First-principles data

Formula, Space group, System, Method, Remark, Result
Al4PtRh3, Pmmm, -, PBEsol, -, DOS within ~0.4 eV of EF 0.299 states/eV per atom
TaZn8, I4/mmm, "(100) surface, 4.1 Å film", PBEsol, -, DOS within ~0.2 eV of EF 0.644 states/eV per atom
Ge3Sb2Se3Te3, P1, "neutral tellurium vacancy (V_Te) (next to 6 Sb), simulation box of 33 atoms", rVV10, "doubtful: the average over energy may be far from the value at the Fermi level itself, and can even change the other way", DOS within ~0.4 eV of EF 0.226 states/eV per atom
Co2Nb3TaSi4, C2, -, PET-OMat-S (machine-learned potential), -, transverse sound velocity vt of the polycrystalline aggregate 4.013 km/s; Debye characteristic temperature from elastic data 546.3 K
PtCo3Rh, -, "(11-20)-oriented film, thickness: approx. 8 Å", PBEsol, -, magnetization M 1.22 μB/atom
Ga3CuPd4Y2, C222, "nickel-on-palladium substitution (Ni_Pd) (site 2 of 3), 1 of 12 replaced", HSE06, -, DOS within ~0.4 eV of EF 0.408 states/eV per atom
Bi2PbO6, P-31m, -, r²SCAN, -, ΔEf -1.02 eV atom⁻¹
Zn3CdMg3O7, Cm, "neutral magnesium vacancy (V_Mg) (site 1 of 3), simulation box of 28 atoms", HSEsol, "doubtful: the run may have ended in a false, metastable or unconverged electronic or spin state", total spin magnetic moment of the cell 2 μ_B
Li4Sr3Si2N6, C2/m, "neutral Li vacancy, 45-atom cell, from the pure elements", HSE06, doubtful: it includes the strain energy of another functional's geometry, ΔEf 2.71 eV
Ge3AsP2, C2/m, "two-dimensional structure, 2L", LDA, -, harmonic average of the effective mass of holes over crystal directions 0.958 m_e
Ni2Si, Pmmn, "neutral nickel vacancy (V_Ni) (12-fold site), simulation box of 36 atoms", r²SCAN, -, mean outward NN displacement Δr around the defect -0.042 Å; max. displacement of host atoms 0.103 Å
Co2CuNiP2, P-4m2, -, PBEsol, -, DOS within ~0.4 eV of EF 0.477 states/eV per atom; excess enthalpy over a mechanical mixture of P4/nmm CoNiP and P4/nmm CoCuP 4.927 meV per atom
YLi2RbCl6, R-3, "(11-20) slab, 9.7 Å slab", HSE06, -, theoretical electronic band gap 5.95 eV
PbAgNa2Cl6, R3, "sulfur-on-chlorine substitution (S_Cl) (site 2 of 2), 1 of 24 replaced", HSEsol, -, DOS within ~0.4 eV of EF 0.195 states/eV per atom
Pt5Y4Ca, P4/mmm, "(101) slab, 13.5 Å slab", PBEsol, -, DOS within ~0.2 eV of EF 0.568 states/eV per atom
MoCrY2CSi2, Cm, -, BEEF-vdW, -, DOS within ~0.4 eV of EF 0.430 states/eV per atom
In4Sr2O7N, Pma2, intermediate pair, HSE06, doubtful: a label or description may not fit the structure that was computed, theoretical largest gap near EF 1.552 eV; theoretical E_LUMO − E_HOMO 1.552 eV; defect–defect interaction energy (negative if attractive) 0.085 eV
MgGeAs2, I-42d, "In substituting for Ge, 1 in 8", PBEsol, -, substitution energy 0.49 eV
MgAl2O4, Cmcm, -, TPSSh, -, theoretical largest gap near EF 6.406 eV; theoretical E_LUMO − E_HOMO 6.406 eV
AgPdSrGe2, I-4m2, "gallium-on-germanium substitution (Ga_Ge), 1 of 10 replaced", HSE12s, -, DOS within ~0.4 eV of EF 0.370 states/eV per atom
Ga5InAs5Sb, Pm, "neutral gallium vacancy (V_Ga) (site 2 of 5), 24-atom supercell, elemental reference states", PBEsol+D3, doubtful: it includes the strain energy of another functional's geometry, ΔEf 3.16 eV
Si2CGe, Pmm2, "neutral silicon vacancy (V_Si) (site 5 of 6), simulation box of 48 atoms", HSE06, -, DOS within ~0.4 eV of EF 0.079 states/eV per atom
Sr3NbAl2O9, P-3m1, -, HSE06, -, DOS within ~0.4 eV of EF 0.291 states/eV per atom
TiV2Mo, Fm-3m, "(110) surface, 4.3 Å film", HSE06, -, electron work function 4.35 eV